Calculated properties

* amorphous HfO2 on monolayer MoS2, O atom (bonded to 3 Hf at 1.97 to 2.20 Å; 2.1 Å from the defect's centre; 3.3 Å into the amorphous HfO2 from the interface) at an O vacancy (charge 0; 4.2 Å into the amorphous HfO2 from the interface) in a stack: HSE06 ΔSCF on HSE06+D3(BJ) geometries (remark: atoms' shifts narrowly missed their lab check; one small model of the interface) E$_{B}$ − ⟨E$_{B}$⟩ for O 1s (average taken inside the amorphous HfO$_{2}$ without the defect) 0.15 eV
* polar orthorhombic (Pca21) HfO2 with La on 6.25% of the cation sites and compensating vacancies on 1.56% of the O sites, clamped to the polar phase's (111) plane at -2% biaxial strain, in its own lowest orientation, one quasi-random Hf30La2O63 cell: DFT-r2SCAN (remark: not checked against measurements) smallest of the three pseudocubic lattice parameters 5.044 Å, b$_{pc}$ (a$_{pc}$ ≤ b$_{pc}$ ≤ c$_{pc}$) 5.082 Å, maximum pseudocubic lattice parameter 5.238 Å
* amorphous InGaO_x (In/Ga = 1/1), O atom (bonded to 1 In and 2 Ga; 3.01 Å from the defect) at an O vacancy (charge 0; the missing O was bonded to 3 Ga; nearest metals Ga at 1.5 Å, Ga at 1.6 Å, Ga at 2.4 Å, In at 3.4 Å and Ga at 3.4 Å): HSE06 on r2SCAN geometries (remark: such values missed their lab check; a learned potential made the glass) ¹⁷O NMR quadrupolar coupling parameter C_Q 5.72 MHz
* gas-phase dissociative ionization e⁻ + GeMe3(iPr) → GeMe2(iPr)⁺ + CH3 + 2 e⁻: CCSD(T)//ωB97X-D3(BJ) (remark: not checked against measurements) 0 K thermochemical limit for the reaction 9.70 eV
* a regular Si-Si bond near the interface of SiO2 on Si0.75Ge0.25(001) strained to Si, 1.6 Å into the Si0.75Ge0.25 from interface 1, total charge 0, reaction: Si-Si + H2S → Si-SH + H-Si: r2SCAN+rVV10 (remark: one path at one site in one model; an end point may not be fully relaxed; the reactants have a lower arrangement; not checked against measurements) energy change from the isolated neutral site and gaseous H$_{2}$S to the initial state 0.43 eV
* monoclinic HfO2 [P21/c], interstitial H next to interstitial O, net spin 1 μB at charge 0 and 0 μB at charge -1: HSE06 + one-dimensional multiphonon theory (remark: one charge is never the lowest (negative U); the host also self-traps holes; from an extrapolated curve; near or past the s-wave limit, so it only shows fast capture; such values missed their lab check badly, and real capture can be far faster) direct multiphonon-emission cross section for valence-band hole capture at room temperature, q = -1 3.8e-14 cm², direct multiphonon-emission cross section for valence-band hole capture at 150 K, q = -1 7.8e-14 cm², direct multiphonon-emission cross section for valence-band hole capture at 450 K, q = -1 2.4e-14 cm², direct multiphonon rate coefficient for hole capture at room temperature into the defect with initial charge q = -1 2.5e-07 cm³/s, local Arrhenius activation energy of the cross-section for capturing a hole at charge -1, near 300 K -0.03 eV
* the reaction SiH2Cl2* → SiH2Cl* + Cl* on Si-terminated TaSi2(10-12) precovered with 3.9 N(CH3)2 per nm², 1.53 nm² cell: harmonic transition-state theory on rev-vdW-DF2 (remark: this method missed its lab check on clean surfaces' barriers; the layer rearranges into a higher form than its reference, and a lower one may exist; further bonds break past the saddle) base-10 logarithm of the per-site reverse rate constant in s⁻¹ at 300 °C and unit coverages 2.4, base-10 logarithm of the reaction probability per incident gas molecule at 300 °C, if not blocked by the layer -8.1
* hydroxylated hexagonal La$_{2}$O$_{3}$(0001) at a coverage of 10.0 OH per nm², band of the bend of OH bonded to three La (mixed with the bend of OH bonded to Hf and two La; the 3rd highest in wavenumber of 4 such; 6 modes per cell) at the reacting site before the step O-H* + O-HfCl3* → (O)2HfCl2* + HCl (earlier: HfCl4 binds at O-H and loses Cl as HCl), 1.2 nm² surface cell: rev-vdW-DF2 (remark: not checked against measurements; one of several forms of this termination) I$_{IR}$ per cell (E ⊥ surface) 8.0 km/mol